Al2In2P3As (Pmm2)
functional: GFN1-xTB (tight binding)
atomic volume: 23.7 Å³ per atom

GaInNSb(11-20) surface (P3m1), 3.9 Å thick film
functional: RPBE+D3
IP: 4.65 eV

GeSi4C (P3m1), P substituting for Ge, 1 in 4
functional: DFT-LDA
substitution energy: 1.06 eV

Li2GaAlO4 (C2/m), Cd substituting for Ga, 1 in 4
functional: PET-OMat-S (machine-learned potential)
substitution energy: 4.45 eV

InTe (indium monotelluride) (R3m)
functional: PBE+D3(BJ)
lattice constant a: 4.326 Å
lattice parameter c: 26.05 Å
volumetric mass density: 5.720 g/cm³
average nearest-neighbor distance ⟨dNN⟩: 2.826 Å
average layer spacing d_avg: 8.684 Å
experimental value: InTe (tetragonal, I4/mcm): density 6.29 g/cm³

Cd3SeS2 (Imm2)
functional: DFT-LDA
hole effective mass mh* harmonically averaged over directions: 0.198 mₑ
ω_max(Γ) of the simulation cell: 294.4 1/cm
ΔE_mix vs. F-43m CdSe and F-43m CdS: 2.528 meV per atom

GeSiO4 (P21/c), (001) surface, 9.4 Å film
functional: PBE+D3(BJ)
EA: 4.46 eV

YAlO3 (yttrium orthoaluminate) (R-3c), (11-20) facet, 7.9 Å thick film
functional: WC
IP: 6.38 eV

HfZrCl8 (P2)
functional: r2SCAN+rVV10
remark: doubtful: it includes the strain energy of another functional's geometry
ΔE_mix vs. P2/c HfCl4 and P2/c ZrCl4: -0.129 meV per atom

InSb (indium antimonide) (P3m1), point defect V_Sb×, supercell size: 36 atoms
functional: B3LYP
remark: doubtful
total spin moment ms of the cell: 1 Bohr magnetons

Ag2O (silver(I) oxide) (P42/nnm), point defect N_O, doped at 1 in 8, biaxially strained by -1.6% in the (001) plane
functional: DFT (PBE)
substitution energy: 2.96 eV

SrCaCd4Sb4 (P-3m1)
functional: DFT (PBEsol)
remark: doubtful: the gap is so narrow that the bands may be crossed or inverted
calculated band gap: 0.03 eV

GeHfSiN4 (P21/m)
functional: LAK
conduction-band effective mass: 0.65 mₑ

In5Au3Ag2 (Pm)
functional: DFT (r2SCAN)
volumetric mass density: 10.58 g/cm³
average nearest-neighbor distance ⟨dNN⟩: 2.818 Å
lattice constant a: 6.830 Å
lattice parameter b: 3.932 Å
lattice parameter c: 8.531 Å
conventional unit-cell parameter β: 108.9 °

HfAl3 (hafnium trialuminide) (C2/m), point defect V_Hf×, 32-atom cell, Al-rich growth conditions
functional: LAK
remark: doubtful: it includes the strain energy of another functional's geometry
energy of formation: 0.55 eV

Ti2NiCoO6 (R3), point defect V_Ti× (site 2 of 2), supercell size: 40 atoms
functional: r2SCAN+rVV10
remark: not the ground state
total spin moment ms of the cell: 20 Bohr magnetons
maximum atom-resolved spin moment: 2.764 Bohr magnetons

MoSBr (F-43m), point defect V_S×, supercell size: 24 atoms
functional: HSE06@PBE
calculated widest gap in the density of states around EF: 1.642 eV
calculated highest occupied to lowest unoccupied eigenvalue gap: 1.642 eV

Al2Ga2InSb5(11-20) surface (R3m), 4.5 Å thick film
functional: PBE+D3
IP: 4.81 eV

PtSeS (P21/c)
functional: DFT (PBE)
remark: doubtful: it includes the strain energy of another functional's geometry
formation energy: -0.27 eV atom⁻¹

Sn2S3Se, neutral Se-on-S antisite (site 1 of 3) in a sheet, 36-atom cell
functional: DFT (PBEsol)
EA: 5.26 eV

VW3S8 (P-6m2), point defect Bi_W (site 2 of 2), Bi doping level: 11.1%
functional: PBE+D3(BJ)
density of states within about 0.4 eV of the Fermi energy: 0.241 states/eV per atom
spin polarization P close to the Fermi level: -18.44 %
total spin moment ms of the cell: 2.238 Bohr magnetons
maximum atom-resolved spin moment: 0.719 Bohr magnetons

Ag2TaNbO6 (R3)
functional: SevenNet-l3i5 (machine-learned potential)
atomic volume: 12.7 Å³ per atom

CsMnSb (P4/nmm), neutral Mn interstitial, 24-atom cell, from the pure elements
functional: MACE-MPA-0 (machine-learned potential)
energy of formation: 1.38 eV

HgAg5 (P3m1)
functional: DFT (PBE)
lattice constant a: 3.016 Å
lattice parameter c: 28.61 Å

GeSc2SeTe3(010) surface (Imm2), 8.6 Å thick film
functional: DFT (PBEsol)
EA: 4.07 eV

PtS2 (P-3m1), neutral S-on-Pt antisite, 27-atom cell
functional: PBE+D3(BJ)
average nearest-neighbor outward relaxation at the defect site: 0.090 Å
maximum change in position of a host atom: 0.097 Å

GaBNSb (R3m), neutral Sb vacancy, 28-atom cell
functional: rev-vdW-DF2
remark: doubtful: the average over energy may be far from the value at the Fermi level itself, and can even change the other way
density of states within about 0.4 eV of the Fermi energy: 0.132 states/eV per atom

TiW2 (Cmmm), (010) surface, 20.2 Å film
functional: DFT (PBE)
electron work function: 4.54 eV

Ca2SrF6(10-10) surface (P-3m1), 6.8 Å thick film
functional: DFT (r2SCAN)
IP: 7.89 eV

Ta2TiHfSi8 (Cm)
functional: DFT (r2SCAN)
atomic volume: 15.0 Å³ per atom

alpha-cristobalite silica(001) surface, 5.3 Å thick film
functional: DFT (PBE)
average nearest-neighbor distance ⟨dNN⟩: 1.577 Å
film thickness (nucleus to nucleus): 4.339 Å
minimum interatomic distance: 1.529 Å

Al10CuLiO16 (P2/m), point defect V_Al× (site 2 of 5), supercell size: 28 atoms
functional: DFT (PBEsol)
total spin moment ms of the cell: 3 Bohr magnetons
maximum atom-resolved spin moment: 0.916 Bohr magnetons